Computed values

With PBE, we obtain for NbSi2CGe2 (P3m1) (on the lattice of ZrSi2CGe2) a density of electronic states g(E) within roughly 0.2 eV on either side of the Fermi level of 0.414 states/eV per atom.
Calculations on NbMo2 (P-3m1) with r2SCAN+rVV10 yield a density of electronic states g(E) within roughly 0.2 eV on either side of the Fermi level of 0.514 states/eV per atom.